Computed values

| crystal | space group | case | functional | remark | anisotropic component (A∥ − A_iso)/2 of the ⁹¹Zr hyperfine tensor [MHz] |
|---|---|---|---|---|---|
| monoclinic zirconium oxide | - | C_O-F_O complex, charge 0, spin 1/2, on the O site with 4 Zr at a mean 2.21 Å and the O site with 3 Zr at a mean 2.09 Å, about C1 symmetry, nucleus: Zr with 6 O at 2.07 to 2.33 Å and 1 C at 2.20 Å, 2.2 Å from the atom with the most spin | HSE06 hybrid DFT | this charge is never the stable one; the isotropic part lacks core polarization | -2.64 |
| ordered Hf0.5Zr0.5O2 | #7 | W_Hf-v_O complex, polar orthorhombic phase, Hf and Zr in alternate (001) planes, charge -1, spin 1/2, on the O site with 1 Hf and 2 Zr at a mean 2.11 Å, about C1 symmetry, nucleus: Zr with 7 O at 2.03 to 2.32 Å, 3.44 Å from the atom with the most spin | HSE06 hybrid DFT | hardly checked against measurements for such a metal; this charge is never the stable one; the ground state is unsure; the isotropic part lacks core polarization | 0.37 |